compound & symmetry & theory & result \\
\hline
cubic Al$_{7}$Ca & Fm-3m & r2SCAN & per-atom electron population of the occupied Al(3p) states 2.1; Al 3p-band center vs. E$_{F}$ (occupied states) -3.71 eV \\
BaInGe2S6 & C2/c & r2SCAN+rVV10 & average volume per atom 24.5 Å^3/atom \\
cubic GaMo$_{3}$NPt & P2$_{1}$3 & r2SCAN & mean Mo Bader volume 13.2 Å3; mean Pt Bader volume 19.4 Å3; mean Ga Bader volume 11.9 Å3; mean N Bader volume 8.8 Å3 \\
orthorhombic Ca$_{3}$Ir$_{4}$Si$_{4}$ & Immm & r2SCAN & per-atom electron population of the occupied Ir(5d) states 8.3; Ir 5d-band center vs. E$_{F}$ (occupied states) -2.96 eV; per-atom electron population of the occupied Si(3p) states 3.0; Si 3p-band center vs. E$_{F}$ (occupied states) -3.68 eV \\
tetragonal AuLaPd$_{6}$ & P4/mmm & r2SCAN & real part of the dielectric constant at a wavelength of 633 nm 1.9; imaginary permittivity ε″ at 633 nm 16 \\
Au8GaSi2 & C2/m & r2SCAN & ΔE$_{f}$ -0.01 eV atom⁻¹ \\
Mn3Sb2O4I4 & Cmce & HSE06 & calculated VBM–CBM gap 2.93 eV \\
Co5Zn2AlB2 & P4/mbm & r2SCAN & interband part of Im ε(ω) at a photon energy of 0.5 eV 60; interband part of Im ε(ω) at a photon energy of 0.75 eV 33; interband part of Im ε(ω) at a photon energy of 1 eV 24; interband part of Im ε(ω) at a photon energy of 1.25 eV 22; interband part of Im ε(ω) at a photon energy of 1.5 eV 23; interband part of Im ε(ω) at a photon energy of 2 eV 16 \\
orthorhombic Cd$_{2}$Eu$_{5}$FSb$_{5}$ & Cmcm & r2SCAN+rVV10 & interband part of Im ε(ω) at a photon energy of 3 eV 15; interband part of Im ε(ω) at a photon energy of 5 eV 7.1 \\
orthorhombic AuBaLaSeTe$_{2}$ & Cmcm & r2SCAN+rVV10 & formation energy relative to the convex hull 19 meV per atom; cohesive energy per atom 4.62 eV atom⁻¹; ρ$_{calc}$ 7.12 g cm⁻³; ΔH$_{f}$ (incl. SOC) -1.616 eV atom⁻¹ \\
tetragonal NbTi$_{5}$Zn$_{2}$ & I4/mmm & r2SCAN & 450 nm reflectance 52 %; 550 nm reflectance 54 %; 633 nm reflectance 54 %; 650 nm reflectance 55 % \\
trigonal Tl$_{2}$Se (thallium(I) selenide) & P-3m1 & r2SCAN+rVV10 & 450 nm reflectance 54 %; 550 nm reflectance 43 %; 633 nm reflectance 43 %; 650 nm reflectance 43 % \\